Calculations on Mg₃RhSn [Cmcm, no. 63] with DFT-r2SCAN yield a C44 of 34.9 GPa, a C55 of 54.5 GPa and a C66 of 31.1 GPa.
With r²SCAN+rVV10, we obtain for Pd₂S₃ [Cmcm, no. 63] a C44 of 5.2 GPa, a C55 of 44.4 GPa and a C66 of 17.8 GPa.
Calculations on CoSb₂O₄ [P4₂/m, no. 84] with r²SCAN+U yield a C16 of 0.3 GPa.
With DFT-r2SCAN, we obtain for GdAl3(BO3)4 [C2] a C11 of 271 GPa, a C12 of 182 GPa, a C13 of 146 GPa, a C22 of 416 GPa, a C23 of 131 GPa and a C33 of 303 GPa.
With DFT-r2SCAN, we obtain for YCr₄C₄ [I4/m, no. 87] a C11 of 330 GPa, a C12 of 115 GPa, a C13 of 149 GPa, a C33 of 307 GPa, a C44 of 134 GPa and a C66 of 99.4 GPa.
With DFT-r2SCAN, we obtain for TiTaNiPt [P4mm] a C11 of 263 GPa, a C12 of 182 GPa, a C13 of 163 GPa, a C33 of 302 GPa, a C44 of 107 GPa and a C66 of 116 GPa.
Calculations on NiMn₄O₈ [C2/m, no. 12] with r²SCAN+U yield a C44 of 98.1 GPa, a C55 of 27.3 GPa, a C66 of 38.7 GPa, a C15 of 2.5 GPa, a C25 of 2.1 GPa and a C35 of 2.7 GPa.
Calculations on SrRhZn3 [C2/m] with DFT-r2SCAN yield a C44 of 40.9 GPa, a C55 of 12.3 GPa, a C66 of 13.1 GPa, a C15 of -9.8 GPa, a C25 of 8.5 GPa and a C35 of 8.5 GPa.
Calculations on MnRhAs₂ [Pmc2₁, no. 26] with DFT-r2SCAN yield a C11 of 142 GPa, a C12 of 56.2 GPa, a C13 of 59.8 GPa, a C22 of 151 GPa, a C23 of 75.7 GPa and a C33 of 158 GPa.
With r²SCAN+rVV10, we obtain for C26H32Cd2N6O12 [P-1] a C24 of 7.2 GPa, a C25 of -1.2 GPa, a C26 of -14.5 GPa, a C34 of 1.0 GPa, a C35 of 2.5 GPa and a C36 of -3.8 GPa.
With DFT-r2SCAN, we obtain for Sc₂CoAl₄Ge₂ [I4/mmm, no. 139] a C11 of 216 GPa, a C12 of 47.6 GPa, a C13 of 49.0 GPa, a C33 of 225 GPa, a C44 of 58.3 GPa and a C66 of 68.2 GPa.
Calculations on Ba₅Sr₂Mg [Pmc2₁, no. 26] with DFT-r2SCAN yield a C11 of 18.2 GPa, a C12 of 7.3 GPa, a C13 of 4.8 GPa, a C22 of 13.4 GPa, a C23 of 7.9 GPa and a C33 of 15.4 GPa.
Calculations on Ba₂Pd₂Cu [Immm, no. 71] with DFT-r2SCAN yield a C44 of 13.7 GPa, a C55 of 11.4 GPa and a C66 of 27.8 GPa.
Calculations on LiYbF₄ [I4₁/a, no. 88] with DFT-r2SCAN yield a C11 of 136 GPa, a C12 of 57.3 GPa, a C13 of 66.0 GPa, a C33 of 182 GPa, a C44 of 42.3 GPa and a C66 of 20.6 GPa.
Calculations on La₃Ti₃O₈Se₂ [P2₁/m, no. 11] with r²SCAN+U yield a C46 of -8.1 GPa.
Calculations on SrPd₄Bi₁₂ [Im3̄, no. 204] with r²SCAN+rVV10 yield a C11 of 113 GPa, a C12 of 48.1 GPa and a C44 of 12.2 GPa.
Calculations on FeTi5(PO4)6 [P1] with r²SCAN+U yield a C11 of 162 GPa, a C12 of 119 GPa, a C13 of 108 GPa, a C22 of 189 GPa, a C23 of 101 GPa and a C33 of 216 GPa.
Calculations on C₈H₄N₈ [P2₁, no. 4] with r²SCAN+rVV10 yield a C11 of 33.0 GPa, a C12 of 11.9 GPa, a C13 of 11.8 GPa, a C22 of 15.7 GPa, a C23 of 9.6 GPa and a C33 of 17.9 GPa.
Calculations on Zr₆CoPt₂ [Amm2, no. 38] with DFT-r2SCAN yield a C11 of 166 GPa, a C12 of 103 GPa, a C13 of 118 GPa, a C22 of 183 GPa, a C23 of 109 GPa and a C33 of 193 GPa.
Calculations on MgNbMn₄ [F4̄3m, no. 216] with DFT-r2SCAN yield a C11 of 148 GPa, a C12 of 19.4 GPa and a C44 of 80.3 GPa.
With DFT-r2SCAN, we obtain for Rh₄Ge₃Sb [Pm, no. 6] a C44 of 76.9 GPa, a C55 of 84.0 GPa, a C66 of 95.0 GPa, a C15 of -4.6 GPa, a C25 of -4.1 GPa and a C35 of 9.9 GPa.
Calculations on Cu₂MnSnTe₂S₂ [C2, no. 5] with DFT-r2SCAN yield a C44 of 31.2 GPa, a C55 of 21.0 GPa, a C66 of 31.5 GPa, a C15 of -6.5 GPa, a C25 of 1.2 GPa and a C35 of 8.7 GPa.
With DFT-r2SCAN, we obtain for Sr3Pd4Ge4 [Immm] a C44 of 32.8 GPa, a C55 of 34.5 GPa and a C66 of 26.9 GPa.
With DFT-r2SCAN, we obtain for Nb₅O₉ [P1̄, no. 2] a C44 of 73.1 GPa, a C55 of 91.3 GPa, a C66 of 103 GPa, a C14 of 15.8 GPa, a C15 of 7.5 GPa and a C16 of -6.5 GPa.